Simulation summary

Q: What does ωB97M-V//ωB97X-D3(BJ) give for the gas-phase electron-impact dissociative ionization e + CF3CH=CHCF3 → F⁺ + CF3CHCHCF2 + 2e (parent molecule: (E)-1,1,1,4,4,4-hexafluoro-2-butene)?
A: The thermochemical threshold energy at 0 K is 22.22 eV.

Q: What does PBE0-D3(BJ)//ωB97X-D3(BJ) give for gas-phase negative ion formation via e⁻ + PO2F → PO2⁻ + F (remark: not checked against measurements)?
A: The thermochemical threshold energy at 0 K is 1.77 eV.

Q: What does PBE0-D3(BJ)//ωB97X-D3(BJ) give for gas-phase negative ion formation via e⁻ + MoO2Cl2(AsH3) → MoOCl2(AsH3)⁻ + O (remark: not checked against measurements)?
A: The thermochemical threshold energy at 0 K is 3.58 eV.

Q: What does CCSD(T)//ωB97X-D3(BJ) give for gas-phase negative ion formation via e⁻ + SiCl3(SH) → SiCl2(SH) + Cl⁻ (remark: not checked against measurements)?
A: The thermochemical threshold energy at 0 K is 1.11 eV.

Q: What does B2GP-PLYP-D3(BJ)//ωB97X-D3(BJ) give for the gas-phase dissociative ionization e⁻ + In(NEtMe)2 → In(NEtMe) + NEtMe⁺ (rearranged) + 2 e⁻ (remark: not checked against measurements)?
A: The thermochemical threshold energy at 0 K is 5.78 eV.

Q: What does PBE0-D3(BJ)//ωB97X-D3(BJ) give for electron capture by gaseous Al(O2CH)2 with loss of O2CH and rearrangement of the resulting Al(O2CH)⁻ ion (remark: not checked against measurements)?
A: The thermochemical threshold energy at 0 K is 3.58 eV.

Task: estimate the CCSD(T)//ωB97X-D3(BJ) result for the gas-phase dissociative ionization e⁻ + ZrCl(NMe2) → Zr(NMe2) + Cl⁺ + 2 e⁻ (remark: not checked against measurements; a ground state's spin is unsure).
Answer: thermochemical threshold energy at 0 K 17.98 eV

Q: What does r2SCAN-D4//ωB97X-D3(BJ) give for the gas-phase electron-impact dissociative ionization ZrCl(OH)3 + e⁻ → OH⁺ + ZrCl(OH)2 + 2e⁻ (remark: not checked against measurements)?
A: The thermochemical threshold energy at 0 K is 18.26 eV.

Task: estimate the ωB97M-V//ωB97X-D3(BJ) result for the gas-phase dissociative ionization e⁻ + InH(OiPr) → InH⁺ + OiPr + 2 e⁻ (remark: not checked against measurements).
Answer: thermochemical threshold energy at 0 K 9.89 eV

Task: estimate the B2GP-PLYP-D3(BJ)//ωB97X-D3(BJ) result for the gas-phase ion-pair formation e⁻ + AuMe(PMe3) → Au(PMe3)⁺ + CH3⁻ + e⁻ (remark: not checked against measurements).
Answer: thermochemical threshold energy at 0 K 8.85 eV

Q: What does r2SCAN-D4//ωB97X-D3(BJ) give for the gas-phase dissociative ionization e⁻ + IO → O + I⁺ + 2 e⁻ (remark: not checked against measurements)?
A: The thermochemical threshold energy at 0 K is 12.87 eV.

Task: estimate the B2GP-PLYP-D3(BJ)//ωB97X-D3(BJ) result for the gas-phase electron–LaF2 collision process yielding the LaF⁺ fragment ion, a neutral F atom and 2 free electrons (remark: not checked against measurements).
Answer: thermochemical threshold energy at 0 K 12.20 eV

Q: What does B2GP-PLYP-D3(BJ)//ωB97X-D3(BJ) give for the gas-phase dissociative ionization e⁻ + InF → In⁺ + F + 2 e⁻ (remark: not checked against measurements)?
A: The thermochemical threshold energy at 0 K is 11.09 eV.

Q: What does B2GP-PLYP-D3(BJ)//ωB97X-D3(BJ) give for the gas-phase dissociative ionization e⁻ + ZrCp(OH)3 → ZrCp(OH)2 + OH⁺ + 2 e⁻ (remark: not checked against measurements)?
A: The thermochemical threshold energy at 0 K is 17.99 eV.

Task: estimate the B2GP-PLYP-D3(BJ)//ωB97X-D3(BJ) result for the gas-phase dissociative ionization e⁻ + C6H5Cl → Ph⁺ + Cl + 2 e⁻ (parent molecule: chlorobenzene) (remark: this method's mean absolute error is over its lab check's limit).
Answer: thermochemical threshold energy at 0 K 12.29 eV

Task: estimate the B2GP-PLYP-D3(BJ)//ωB97X-D3(BJ) result for the HfF⁻ + NH3⁺ ion-pair channel of gas-phase HfF(NH3) under electron impact (remark: not checked against measurements).
Answer: thermochemical threshold energy at 0 K 10.97 eV

Q: What does B2GP-PLYP-D3(BJ)//ωB97X-D3(BJ) give for gas-phase negative ion formation via e⁻ + BOF2 → BOF + F⁻ (remark: not checked against measurements)?
A: The thermochemical threshold energy at 0 K is -0.28 eV.

Task: estimate the PBE0-D3(BJ)//ωB97X-D3(BJ) result for the gas-phase dissociative electron attachment e⁻ + SiMe(NEt2) → SiMe⁻ + NEt2 (remark: not checked against measurements).
Answer: thermochemical threshold energy at 0 K 2.92 eV

Task: estimate the B2GP-PLYP-D3(BJ)//ωB97X-D3(BJ) result for the gas-phase dissociative electron attachment e⁻ + Ge(NHMe)4 → Ge(NHMe)3 + NHMe⁻ (remark: not checked against measurements).
Answer: thermochemical threshold energy at 0 K 3.08 eV

Task: estimate the PBE0-D3(BJ)//ωB97X-D3(BJ) result for the gas-phase dissociative electron attachment e⁻ + SnF4(NH3) → SnF4⁻ + NH3 (remark: not checked against measurements).
Answer: thermochemical threshold energy at 0 K -1.31 eV

Task: estimate the CCSD(T)//ωB97X-D3(BJ) result for the gas-phase dissociative ionization e⁻ + SnH2Et2 → SnH2Et⁺ + C2H5 + 2 e⁻ (remark: not checked against measurements).
Answer: thermochemical threshold energy at 0 K 9.81 eV

Task: estimate the B2GP-PLYP-D3(BJ)//ωB97X-D3(BJ) result for the gas-phase dissociative electron attachment e⁻ + SiMe(NH2) → SiMe⁻ + NH2 (remark: not checked against measurements).
Answer: thermochemical threshold energy at 0 K 3.72 eV

Task: estimate the CCSD(T)//ωB97X-D3(BJ) result for the gas-phase ion-pair formation e⁻ + SnEt → Sn⁻ + C2H5⁺ + e⁻ (remark: not checked against measurements).
Answer: thermochemical threshold energy at 0 K 8.89 eV

Q: What does B2GP-PLYP-D3(BJ)//ωB97X-D3(BJ) give for the gas-phase dissociative electron attachment e⁻ + IO → O + I⁻ (remark: not checked against measurements)?
A: The thermochemical threshold energy at 0 K is -0.88 eV.

Q: What does B2GP-PLYP-D3(BJ)//ωB97X-D3(BJ) give for the gas-phase dissociative ionization e⁻ + toluene → CH2Ph + H⁺ + 2 e⁻ (remark: this method's mean absolute error is over its lab check's limit; spin-contaminated)?
A: The thermochemical threshold energy at 0 K is 17.46 eV.

Q: What does r2SCAN-D4//ωB97X-D3(BJ) give for the gas-phase dissociative electron attachment e⁻ + Mo(NtBu)(NH2) → Mo(NtBu) + NH2⁻ (remark: not checked against measurements; a ground state's spin is unsure)?
A: The thermochemical threshold energy at 0 K is 3.76 eV.

Task: estimate the PBE0-D3(BJ)//ωB97X-D3(BJ) result for the gas-phase dissociative electron attachment e⁻ + nPrSH → nPr⁻ + SH (parent molecule: 1-propanethiol) (remark: not checked against measurements).
Answer: thermochemical threshold energy at 0 K 3.26 eV

Q: What does CCSD(T)//ωB97X-D3(BJ) give for the gas-phase reaction e + In(NH2) → In⁺ + NH2 + 2e (remark: not checked against measurements)?
A: The thermochemical threshold energy at 0 K is 8.81 eV.

Task: estimate the PBE0-D3(BJ)//ωB97X-D3(BJ) result for the gas-phase ion-pair formation e⁻ + Si(nBu)Cl2 → Si(nBu)Cl⁺ + Cl⁻ + e⁻ (remark: not checked against measurements).
Answer: thermochemical threshold energy at 0 K 7.69 eV

Q: What does r2SCAN-D4//ωB97X-D3(BJ) give for the gas-phase ion-pair formation e⁻ + ZrCl3(OMe) → ZrCl3⁻ + OCH3⁺ (rearranged) + e⁻ (remark: not checked against measurements; a ground state's spin is unsure)?
A: The thermochemical threshold energy at 0 K is 10.98 eV.

Q: What does PBE0-D3(BJ)//ωB97X-D3(BJ) give for the gas-phase dissociative ionization e⁻ + GaMe2Cl → GaMe2⁺ + Cl + 2 e⁻ (remark: not checked against measurements)?
A: The thermochemical threshold energy at 0 K is 10.57 eV.

Q: What does r2SCAN-D4//ωB97X-D3(BJ) give for the gas-phase dissociative electron attachment e⁻ + IrMeCl2 → IrMeCl + Cl⁻ (remark: not checked against measurements; a ground state's spin is unsure)?
A: The thermochemical threshold energy at 0 K is 0.35 eV.